Computed values

* SnGe7 in #215, at 300 K: DFT (r2SCAN) Λ_median of heat-carrying phonons 310 nm, median speed of heat-carrying phonons 2.6 km/s, median τ_ph (heat carriers) 110 ps
* Ti3O3N2 in #8, at 600 K: DFT (r2SCAN) Λ_median of heat-carrying phonons 25 nm, median speed of heat-carrying phonons 4.4 km/s, median τ_ph (heat carriers) 4.3 ps
* RhSbS in #29, at 300 K: DFT (r2SCAN) Λ_median of heat-carrying phonons 130 nm, median speed of heat-carrying phonons 2.9 km/s, median τ_ph (heat carriers) 38 ps
* CoO2 in #12, at 600 K: r2SCAN+U+rVV10 Λ_median of heat-carrying phonons 35 nm, median speed of heat-carrying phonons 5.2 km/s, median τ_ph (heat carriers) 6.0 ps
* Ba3ThSe7 in Imm2, at 300 K: r2SCAN+rVV10 Λ_median of heat-carrying phonons 23 nm, median speed of heat-carrying phonons 1.6 km/s, median τ_ph (heat carriers) 11 ps
* CuLa4O7 in #12, at 600 K: DFT (r2SCAN) Λ_median of heat-carrying phonons 11 nm, median speed of heat-carrying phonons 2.8 km/s, median τ_ph (heat carriers) 3.6 ps
* Mo2C in P-31m, at 600 K: DFT (r2SCAN) Λ_median of heat-carrying phonons 24 nm, median speed of heat-carrying phonons 2.9 km/s, median τ_ph (heat carriers) 9.4 ps
* SnCuF6 in #2, at 300 K: DFT (r2SCAN) Λ_median of heat-carrying phonons 13 nm, median speed of heat-carrying phonons 2.4 km/s, median τ_ph (heat carriers) 4.8 ps
* Ca3Te2Se in #71, at 600 K: r2SCAN+rVV10 Λ_median of heat-carrying phonons 23 nm, median speed of heat-carrying phonons 2.2 km/s, median τ_ph (heat carriers) 10 ps
* AlKAs2O7 in #2, at 300 K: DFT (r2SCAN) Λ_median of heat-carrying phonons 3.0 nm, median speed of heat-carrying phonons 2.1 km/s, median τ_ph (heat carriers) 1.7 ps
* Bi2SiO5 in #15, at 300 K: DFT (r2SCAN) Λ_median of heat-carrying phonons 1.6 nm, median speed of heat-carrying phonons 1.6 km/s, median τ_ph (heat carriers) 1.6 ps
* MgSeO3 in #62, at 300 K: DFT (r2SCAN) Λ_median of heat-carrying phonons 24 nm, median speed of heat-carrying phonons 3.3 km/s, median τ_ph (heat carriers) 6.4 ps
* SrMnSn in P4/nmm, at 300 K: DFT (r2SCAN) Λ_median of heat-carrying phonons 27 nm, median speed of heat-carrying phonons 1.9 km/s, median τ_ph (heat carriers) 14 ps
* PSe in #14, at 300 K: r2SCAN+rVV10 Λ_median of heat-carrying phonons 11 nm, median speed of heat-carrying phonons 1.3 km/s, median τ_ph (heat carriers) 7.8 ps
* SiSe2 in #122, at 300 K: r2SCAN+rVV10 Λ_median of heat-carrying phonons 36 nm, median speed of heat-carrying phonons 1.8 km/s, median τ_ph (heat carriers) 19 ps
* infinite-layer CuCaO2, at 300 K: DFT (r2SCAN) Λ_median of heat-carrying phonons 10 nm, median speed of heat-carrying phonons 4.0 km/s, median τ_ph (heat carriers) 2.9 ps
* RhPtCuS4 in #74, at 600 K: DFT (r2SCAN) Λ_median of heat-carrying phonons 62 nm, median speed of heat-carrying phonons 2.7 km/s, median τ_ph (heat carriers) 21 ps
* AlBaGeH in #156, at 300 K: DFT (r2SCAN) Λ_median of heat-carrying phonons 46 nm, median speed of heat-carrying phonons 2.2 km/s, median τ_ph (heat carriers) 21 ps
* VCdNaO4 in #63, at 300 K: DFT (r2SCAN) Λ_median of heat-carrying phonons 7.7 nm, median speed of heat-carrying phonons 2.5 km/s, median τ_ph (heat carriers) 3.2 ps
* FeMg2SbO6 in #146, at 600 K: r2SCAN+U Λ_median of heat-carrying phonons 28 nm, median speed of heat-carrying phonons 4.1 km/s, median τ_ph (heat carriers) 5.8 ps
* MnKBr3 in #62, at 300 K: r2SCAN+U+rVV10 Λ_median of heat-carrying phonons 7.1 nm, median speed of heat-carrying phonons 1.5 km/s, median τ_ph (heat carriers) 4.4 ps
* Ti3Cu2O8 in #12, at 300 K: DFT (r2SCAN) Λ_median of heat-carrying phonons 6.8 nm, median speed of heat-carrying phonons 3.1 km/s, median τ_ph (heat carriers) 2.0 ps
* ZnCdMg14O16 in #123, at 600 K: DFT (r2SCAN) Λ_median of heat-carrying phonons 60 nm, median speed of heat-carrying phonons 5.3 km/s, median τ_ph (heat carriers) 14 ps
* AuBaO2 in #12, at 600 K: DFT (r2SCAN) Λ_median of heat-carrying phonons 5.1 nm, median speed of heat-carrying phonons 1.8 km/s, median τ_ph (heat carriers) 3.4 ps
* Al3CrS6 in R3, at 600 K: DFT (r2SCAN) Λ_median of heat-carrying phonons 14 nm, median speed of heat-carrying phonons 3.9 km/s, median τ_ph (heat carriers) 3.3 ps
* Ga2CaAs2 in #194, at 600 K: DFT (r2SCAN) Λ_median of heat-carrying phonons 16 nm, median speed of heat-carrying phonons 2.4 km/s, median τ_ph (heat carriers) 6.6 ps
* BaHgO2 in R-3m, at 300 K: DFT (r2SCAN) Λ_median of heat-carrying phonons 65 nm, median speed of heat-carrying phonons 1.8 km/s, median τ_ph (heat carriers) 36 ps
* K2Te in Fm-3m, at 300 K: r2SCAN+rVV10 Λ_median of heat-carrying phonons 25 nm, median speed of heat-carrying phonons 1.6 km/s, median τ_ph (heat carriers) 13 ps
* Th3As4 in #220, at 600 K: r2SCAN+rVV10 Λ_median of heat-carrying phonons 15 nm, median speed of heat-carrying phonons 2.1 km/s, median τ_ph (heat carriers) 7.6 ps
* Lu2GeO5 in #62, at 300 K: DFT (r2SCAN) Λ_median of heat-carrying phonons 96 nm, median speed of heat-carrying phonons 2.9 km/s, median τ_ph (heat carriers) 30 ps
* SrCo6O11 in P63/mmc, at 600 K: r2SCAN+U Λ_median of heat-carrying phonons 22 nm, median speed of heat-carrying phonons 4.0 km/s, median τ_ph (heat carriers) 4.6 ps
* RbIn3S5 in P2/m, at 300 K: r2SCAN+rVV10 Λ_median of heat-carrying phonons 3.5 nm, median speed of heat-carrying phonons 1.7 km/s, median τ_ph (heat carriers) 2.6 ps